compound	case	theory	remark	result
Al substituting for Hf in a stack of amorphous HfO2 sandwiched between Ti3AlC(001) electrodes	2.9 Å from the electrode's outer plane at interface 1, at a site bonded to 1 Al + 5 O, 7.2×10¹³ per cm²	DFT (PBEsol)	one site in one model; includes a wider rearrangement of the stack; not checked against measurements	E^f with the electron chemical potential at the electrode Fermi level, referred to elemental fcc Al and hcp Hf 1.30 eV
an O vacancy in a stack of monoclinic HfO2(010) between TiN(001) electrodes with 3.7 more O per nm²	4.7 Å from the electrode's outer plane at interface 1, in the monoclinic HfO2, at a site bonded to 3 Hf, 9.4×10¹³ per cm²	hybrid DFT (HSE06)	one site in one model; includes a wider rearrangement of the stack; not checked against measurements	formation energy at the Fermi energy of the electrode, using the O2 molecule as the chemical potential reference 4.63 eV; E(O in the electrode on an inner N site, that N displaced towards or into the interface) − E(O at this site) 5.66 eV; oxygen scavenging energy of this site, with the O filling an existing N vacancy of the electrode (negative = favorable) 0.83 eV; reaction energy for moving this site's oxygen atom to the nearer interface (negative = exothermic) 2.48 eV
Mo vacancy in a stack of amorphous Al2O3 between Mo(110) electrodes with 6.2 more O per nm²	in the electrode's outer plane at interface 1, at a site bonded to 6 Mo + 3 O, 8.9×10¹³ per cm²	DFT (PBEsol)	one site in one model; not checked against measurements	formation energy at the electrode's Fermi level (against bcc Mo) 1.43 eV
O_i in an a-Al2O3 stack with TiN(001) electrodes on both sides	7.4 Å from the electrode's outer plane at interface 1, in the amorphous Al2O3, 8.6×10¹³ per cm²	DFT (r2SCAN)	one site in one model; includes another atom's leaving its site; includes a wider rearrangement of the stack; a lone defect's would differ; only one void was searched; not checked against measurements	formation energy at the Fermi energy of the electrode, using the O2 molecule as the chemical potential reference -5.63 eV